We ran r²SCAN+rVV10 and r²SCAN on tetragonal BaSe2S (P-421m, #113) and found that its effective LO phonon energy ħω_LO is 17 meV. When SnSe (I4/m) (at 300 K) is calculated with r²SCAN+rVV10, the lattice contribution to the thermal conductivity along a within one grain of size 100 nm is 0.50 W/(m K), the intragrain lattice thermal conductivity along b for a grain size of 100 nm is 0.50 W/(m K) and the c-axis κph within one 100 nm crystallite is 2.0 W/(m K). When AgAlSiO4 (I-4) is calculated with r2SCAN, the phonon cut-off frequency ν_max is 1069 1/cm, the highest zone-center longitudinal optical phonon frequency is 1069 1/cm, the mean phonon frequency is 453 1/cm, the θD (from mean phonon frequency) is 868 K, the largest phonon DOS gap is 238 1/cm and the phonon zero-point energy EZP is 84.2 meV per atom. We ran r2SCAN on tetragonal Na2MgB4N4H20 (I41/a, #88) (remark: has imaginary modes) and found that its most negative phonon frequency is -77 1/cm and its phonon cut-off frequency ν_max is 3508 1/cm. When monoclinic Ge2SiAs3 (C2/m, #12) is calculated with r²SCAN+rVV10, the specific heat cv at 298 K is 0.341 J/g·K. We ran r²SCAN+U on VMoF6 (R-3) and found that its specific heat cv at 298 K is 0.629 J/g·K. We ran r2SCAN on W5Ge3 (I4/mcm) (at 300 K) and found that its median free path of the heat carriers is 23 nm, its median group velocity of heat-carrying phonons is 2.3 km/s and its τ_median of heat-conducting phonons is 11 ps. When electron transport in monoclinic YSc3S6 (P21/m, #11) is calculated with r²SCAN + spin-orbit coupling (remark: The undoped crystal's own electrons and holes change the coefficient by 10 μV/K or more up to 10¹⁸ per cm³ at 900 K, and the second set's often at heavier doping and lower temperature too. Those values hang on the gap, and on giving electrons and holes the same relaxation time. r2SCAN usually makes a gap too narrow. HSE06 gives these bands a gap of 1.55 eV), the highest power factor normalised by the relaxation time at 300 K is 4.7 ×10¹⁰ W/(m K² s), the highest power factor normalised by the relaxation time at 600 K is 10 ×10¹⁰ W/(m K² s) and the highest power factor normalised by the relaxation time at 900 K is 14 ×10¹⁰ W/(m K² s). We ran r2SCAN on monoclinic CaLa2PdO6 (P21/c, #14) (at 300 kelvin) and found that its median free path of the heat carriers is 44 nm, its median group velocity of heat-carrying phonons is 2.9 km/s and its τ_median of heat-conducting phonons is 11 ps. We ran HSE06 + spin-orbit coupling on electron transport in orthorhombic CsYZnSe3 (Cmcm, #63) and found that its highest power factor normalised by the relaxation time at 300 K is 7.1 ×10¹⁰ W/(m K² s), its highest power factor normalised by the relaxation time at 600 K is 17 ×10¹⁰ W/(m K² s) and its highest power factor normalised by the relaxation time at 900 K is 29 ×10¹⁰ W/(m K² s). We ran r²SCAN + spin-orbit coupling on ZnGa3ON3 (P1) and found that its Seebeck coefficient S (undoped, DOS scattering, 900 K) is -908 uV/K. When orthorhombic MnHfSb2O8 (Cmmm, #65) is calculated with r²SCAN+U, the average self-force constant of Mn is 152 N/m, the average self-force constant of Hf is 361 N/m, the average self-force constant of Sb is 542 N/m and the average self-force constant of O is 226 N/m. When Ca3GaP3 (Cmce) (at 600 K) is calculated with r2SCAN, the cubic anharmonic force as a percentage of the harmonic force at classical thermal displacements is 27, the Γ_4ph as a percentage of Γ_total for heat-carrying phonons is 11 and the coherence contribution to lattice thermal conductivity in percent is 27. When Ag6SiO4(SeO4) (I41/amd) is calculated with r2SCAN, the rms displacement of O along c at 298 K is 0.122 Å and the root-mean-square displacement of oxygen perpendicular to the c axis at 298 K is 0.118 Å. We ran r²SCAN + spin-orbit coupling on hexagonal AgAuIn2O4 (P-6m2, #187) (remark: The undoped crystal's own electrons and holes change the coefficient by 10 μV/K or more up to 10²⁰ per cm³ at 300 K, up to 10²¹ at 600 K and up to 10²¹ at 900 K, and the second set's often at heavier doping and lower temperature too. Those values hang on the overlap, and on giving electrons and holes the same relaxation time. r2SCAN can close a real gap. HSE06 gives these bands a gap of 0.59 eV) and found that its thermopower S (undoped, a direction, 300 K) is 104 uV/K, its thermopower S (undoped, a direction, 600 K) is 78 uV/K, its thermopower S (undoped, a direction, 900 K) is 59 uV/K, its intrinsic Seebeck coefficient along the c axis at 300 K is -72 uV/K, its intrinsic Seebeck coefficient along the c axis at 600 K is -92 uV/K and its intrinsic Seebeck coefficient along the c axis at 900 K is -90 uV/K. When holes in trigonal AlSiCN (P3m1, #156) is calculated with HSE06 + spin-orbit coupling, the thermoelectric power at 900 K and a carrier density of 1e+18 cm⁻³ is 737 uV/K, the thermoelectric power at 900 K and a carrier density of 1e+19 cm⁻³ is 538 uV/K, the thermoelectric power at 900 K and a carrier density of 1e+20 cm⁻³ is 341 uV/K and the thermoelectric power at 900 K and a carrier density of 1e+21 cm⁻³ is 153 uV/K. We ran r2SCAN on monoclinic NaHoP2O7 (P21/c, #14) (remark: without LO-TO splitting) and found that its top zone-centre optical mode is 1220 1/cm. We ran r²SCAN + spin-orbit coupling on ZrS3 (P21/m) and found that its Seebeck coefficient S (undoped, DOS scattering, 900 K) is -690 uV/K. When electron transport in hexagonal diplatinum silicide is calculated with HSE06 + spin-orbit coupling, the thermoelectric power at 900 K and a carrier density of 1e+18 cm⁻³ is 21 uV/K, the thermoelectric power at 900 K and a carrier density of 1e+19 cm⁻³ is 21 uV/K, the thermoelectric power at 900 K and a carrier density of 1e+20 cm⁻³ is 21 uV/K and the thermoelectric power at 900 K and a carrier density of 1e+21 cm⁻³ is 20 uV/K. We ran r²SCAN and r²SCAN+rVV10 on monoclinic TlIn5S6 (P21/m, #11) and found that its total (electronic + ionic) dielectric constant is 20.2. We ran r²SCAN + spin-orbit coupling on electron transport in orthorhombic La2SnO5 (Pnma, #62) and found that its highest power factor normalised by the relaxation time at 300 K is 2.9 ×10¹⁰ W/(m K² s), its highest power factor normalised by the relaxation time at 600 K is 7.4 ×10¹⁰ W/(m K² s) and its highest power factor normalised by the relaxation time at 900 K is 12 ×10¹⁰ W/(m K² s). When holes in rhombohedral CuScTe2 (R3m, #160) is calculated with HSE06 + spin-orbit coupling, the thermoelectric power at 300 K and a carrier density of 1e+18 cm⁻³ is 364 uV/K, the thermoelectric power at 300 K and a carrier density of 1e+19 cm⁻³ is 189 uV/K and the thermoelectric power at 300 K and a carrier density of 1e+20 cm⁻³ is 62 uV/K. We ran r2SCAN on cubic Y3ScO6 (Ia-3, #206) (at 600 kelvin) and found that its phononic part of the thermal conductivity is 4.5 W/(m K), its κL (isotopically pure) is 4.5 W/(m K), its lattice thermal conductivity at a grain size of 100 nm is 3.4 W/(m K), its lattice thermal diffusivity αL is 1.6 mm²/s, its heat capacity at constant volume (Cv) is 2.76 MJ/(m³ K) and its anharmonic phonon linewidth as a percentage of phonon frequency (weighted by heat capacity) is 4.0. We ran r2SCAN on orthorhombic MgZnO2 (Pmc21, #26) and found that its Frohlich mass (hole) is 3.9 mₑ and its Fröhlich effective mass for electrons is 0.31 mₑ.